compound; space group; functional; energy separation between the two highest valence bands [eV]
CsBrO4; I4_1/amd, tetragonal; r2SCAN; 0.00
Cs2KScF6; Fm-3m, cubic; r2SCAN; 0.00
Cs2SeO3; P-3m1, trigonal; r2SCAN; 0.00
YAgSe2; R-3m; r²SCAN+rVV10; 0.00
RaPb2(CO3)2F2; R-3m; r²SCAN+rVV10; 0.05
Sr2AgBiS4; P2/m, monoclinic; r²SCAN+rVV10; 0.19
RbTa(PO4)2; P-3, trigonal; r2SCAN; 0.00
Al2Ge2O7; C2/m, monoclinic; r2SCAN; 0.03